Calculated properties

| Compound | Case | Functional | Remark | Energy of the crystal that it was cut from relative to the bulk monoclinic (P21/c) phase [meV per cation] |
|---|---|---|---|---|
| freestanding (100)-oriented tetragonal Hf0.5Zr0.5O2 (P42/nmc) thin film with a thickness of 8 cation layers | indexed using lattice parameters 3.6, 3.6 and 5.2 Å, Hf planes alternating with Zr planes, 3 additional peroxidic O per 37 Å² on each of the two surfaces | LDA on r2SCAN+rVV10 geometries | not checked against measurements | 84.5 |